ωB97M-V//ωB97X-D3(BJ) gives gaseous Mn(OH)(hfac) (name: (hexafluoroacetylacetonato)(hydroxo)manganese) an O 2p AO contribution to the ionized MO (vertical ionization) of 52 %, a Mn 3d AO contribution to the ionized MO (vertical ionization) of 37 % and an rms radius of the hole orbital for vertical ionization of 1.9 Å.